trigonal ordered Cs<sub>0.4</sub>Li<sub>0.6</sub>F (space group P321, trigonal) by DFT-r2SCAN -> theoretical density 3.32 g/cm3, energy relative to competing phases 45 meV/atom, cohesive energy of the solid 4.05 eV atom⁻¹
monoclinic monocalcium gallate (space group P2<sub>1</sub>/m, monoclinic) by DFT-r2SCAN -> enthalpy of formation -2.44 eV atom⁻¹
monoclinic Na<sub>3</sub>BaLaO<sub>4</sub> (space group Pm, monoclinic) by DFT-r2SCAN -> enthalpy of formation -2.32 eV atom⁻¹
LiMgHfPd (space group F-43m) by DFT-r2SCAN -> volume per atom 16.9 Å³/atom
GaAs:Zn (10% GaP, [Zn] = 10^16.7 cm⁻³, growth temperature 800 °C, anion share 0.5) by VASP (PBEsol with hybrid band edges) -> log10 of the hole concentration in cm⁻³ 16.69, common logarithm of the compensating charge per cubic centimetre 13.75, μ − μ<sub>sat</sub> -1.28 eV
tetragonal CdGeSe<sub>3</sub> (space group I-42d, tetragonal) by r2SCAN+rVV10 -> volume per atom 27.4 Å³/atom
monoclinic SnSi<sub>2</sub>O<sub>6</sub> (110) surface (space group C2/c, monoclinic) by band alignment in G0W0 (on r2SCAN's bands) -> G0W0 ionization potential 9.72 eV, G0W0 electron affinity of the most stable surface 2.95 eV
trigonal Ti<sub>3</sub>As<sub>4</sub>Se<sub>2</sub>S<sub>4</sub> (space group P-3m1, trigonal) by DFT-r2SCAN -> net magnetization 0.00 μB per atom